orthorhombic Ga1 In4 P4 Sb1 [Imm2, #44], P = 1.5 GPa by HSE06 -> lowest q = 0 optical phonon frequency ν_opt (minus sign if imaginary) 38.82 cm^-1
Zn2Y2Cu2As3P [Cm], +2% biaxial strain in the (001) plane by GAM -> atomic volume 20 Å^3/atom